Calculated properties

HSE06 gives Tl2CoFeO6 (R3, #146) a band gap by HSE06 of 2.00 eV.
HSE06 gives Sc2(CN2)3 (P6_3/mcm, #193) a band gap by HSE06 of 3.85 eV.
HSE06 predicts that Rb3(NO2)Br2 (P1) has a band gap by HSE06 of 4.59 eV.